{"compound": "trigonal ordered Ga₀.₂₅Al₀.₇₅N", "space_group": "P3m1, trigonal", "system": "+1.5% biaxial strain in the (0001) plane", "method": "revPBE+D3(BJ)", "mean electron mass [electron masses]": 0.27}
{"compound": "tetragonal Ba₂ZrSnO₆", "space_group": "P4/mmm, tetragonal", "system": "-3% uniaxial strain along [001], other dimensions held", "method": "GGA-PBE", "mean electron mass [electron masses]": 0.33}
{"compound": "orthorhombic HfWO₅", "space_group": "Pmc2₁, orthorhombic", "method": "revTPSS", "mean electron mass [electron masses]": 1.79}
{"compound": "rhombohedral Li₄PCl", "space_group": "R-3m, rhombohedral", "system": "+2% biaxial strain in the (0001) plane, other dimensions held", "method": "LDA", "mean electron mass [electron masses]": 0.30}
{"compound": "orthorhombic ordered SrZr₀.₅Hf₀.₅O₃", "space_group": "Amm2, orthorhombic", "method": "r²SCAN", "remark": "doubtful: the result may have an error that comes from the set-up or the analysis", "mean electron mass [electron masses]": 0.65}
{"compound": "orthorhombic Ga₂BP₃", "space_group": "Imm2, orthorhombic", "method": "RPBE", "mean electron mass [electron masses]": 0.35}
{"compound": "tetragonal ordered Hf₀.₅Ti₀.₅SnO₄", "space_group": "I-42m, tetragonal", "method": "LDA", "mean electron mass [electron masses]": 0.48}
{"compound": "PbCdS2", "space_group": "P3m1", "system": "at 1 GPa", "method": "GGA-PBE", "mean electron mass [electron masses]": 0.41}
{"compound": "cubic MoCl₆", "space_group": "Im-3m, cubic", "method": "rev-vdW-DF2", "mean electron mass [electron masses]": 2.14}
{"compound": "monoclinic VCl₂", "space_group": "C2/m, monoclinic", "system": "-1% biaxial strain in the (001) plane", "method": "LDA", "mean electron mass [electron masses]": 1.55}
{"compound": "trigonal ordered In₀.₅Sc₀.₅N", "space_group": "P3m1, trigonal", "method": "GGA-PBE", "mean electron mass [electron masses]": 0.21}
{"compound": "rhombohedral SrIn₂TiO₆", "space_group": "R32, rhombohedral", "system": "on the lattice of SrLa2TiO6", "method": "AM05", "mean electron mass [electron masses]": 0.45}
{"compound": "cubic ZrO₂", "space_group": "Fm-3m, cubic", "system": "on the lattice of CeO2", "method": "r2SCAN+rVV10", "mean electron mass [electron masses]": 1.11}
{"compound": "cubic ZrCoP", "space_group": "F-43m, cubic", "method": "GGA-PBEsol", "mean electron mass [electron masses]": 2.55}
{"compound": "monoclinic TaVMoO₈", "space_group": "Cm, monoclinic", "system": "at 10 GPa", "method": "GGA-PBEsol", "mean electron mass [electron masses]": 1.05}
{"compound": "wurtzite GaP", "method": "GGA-PBE", "mean electron mass [electron masses]": 0.18, "experiment": "GaP (F-43m): electron mass 0.25 m_e (n-type, cyclotron mass, B along [100], pulsed-field cyclotron resonance)"}
{"compound": "SbNbC2", "space_group": "P63mc", "system": "at 1 GPa", "method": "r2SCAN+D3(BJ)", "mean electron mass [electron masses]": 0.37}
{"compound": "La3GeN3O2", "space_group": "Fmm2", "method": "r²SCAN", "mean electron mass [electron masses]": 0.90}
{"compound": "trigonal Li₂SnF₆", "space_group": "P-31m, trigonal", "method": "r²SCAN", "mean electron mass [electron masses]": 0.82}
{"compound": "tetragonal ordered SrTi₀.₅Zr₀.₅O₃", "space_group": "P4/mmm, tetragonal", "system": "on the lattice of Sr2HfZrO6", "method": "GGA-PBE", "remark": "doubtful", "mean electron mass [electron masses]": 0.74}
{"compound": "monoclinic YScAlN₃", "space_group": "C2/m, monoclinic", "method": "GGA-PBE", "mean electron mass [electron masses]": 0.30}
{"compound": "PbSe", "system": "2D slab, +0.5% uniaxial strain in its plane, at right angles to a shortest lattice vector", "method": "rVV10", "mean electron mass [electron masses]": 0.13}
{"compound": "rhombohedral BaPbF₂Br₂", "space_group": "R-3m, rhombohedral", "method": "GGA-PBE", "mean electron mass [electron masses]": 0.89}
{"compound": "orthorhombic ordered W₀.₇₅Mo₀.₂₅Se₂", "space_group": "Pmm2, orthorhombic", "system": "at 1.5 GPa", "method": "PBE+D3(BJ)", "remark": "doubtful", "mean electron mass [electron masses]": 0.68}